Calculated properties

Task: estimate the r2SCAN+U result for monoclinic Rb$_{4}$Fe$_{2}$O$_{5}$ [C2/c, no. 15].
Answer: isochoric specific heat at 298 K 0.444 J/(g K)

As measured, CaCO3 (calcite, R-3c) has a Debye temperature of 494.8 K (single crystal, 298 K, from elastic constants, Hill average from single-crystal elastic constants, ultrasonic pulse).
Task: estimate the r2SCAN result for CaCO$_{3}$-IIIb.
Answer: highest phonon frequency 1631 cm-1, highest longitudinal phonon frequency at gamma 1631 cm-1, mean phonon frequency 545 cm-1, Debye temperature of the mean phonon frequency 1045 K, widest phonon gap 276 cm-1 and zero point energy 101.3 meV/atom

Task: estimate the r2SCAN result for tetragonal Ca$_{2}$Mg$_{2}$GeSi [P4mm, no. 99].
Answer: mean electronic permittivity 15.48

Task: estimate the r2SCAN result for tetragonal SrMn$_{2}$P$_{2}$ [I4/mmm, no. 139] (calculated at 300 K).
Answer: frequency below which heat is carried in 100 nm grains (50%) 81 cm-1 and frequency below which heat is carried in 100 nm grains (90%) 175 cm-1